Task: estimate the ωB97M-V/SMD//B3LYP-D4 result for the second intermediate in the aqueous cleavage of the Si-N bond of SiF2-NH in the ring SiF2NH(SiH2NH)3 (a cluster model of silicon nitride) by OH⁻ (3 further explicit waters, etchant at 1 mol/L, associative path; at this point: adduct).
Answer: WBI(Si–N_leaving) 0.71, IAO-derived charge of the silicon center 1.85 e, intrinsic atomic orbital (IAO) charge of the departing nitrogen -1.19 e and new-bond Si–O Wiberg index 0.70

Q: What does ωB97M-V/SMD//B3LYP-D4 give for the second intermediate minimum on the reaction profile for Si–N scission by OH⁻ in the water-solvated silicon nitride model cluster SiF₃-NHSiH₃ (6 further explicit waters, etchant at 1 mol/L, associative path; at this point: adduct)?
A: The WBI(Si–N_leaving) is 0.60, the IAO-derived charge of the silicon center is 1.90 e and the intrinsic atomic orbital (IAO) charge of the departing nitrogen is -1.17 e.